[DFT (PBEsol)] lithium chromium titanate (LiCrTiO₄) (Imma, orthorhombic), +1.6% biaxial strain in the (010) plane: net magnetic moment = 0.00 μB/atom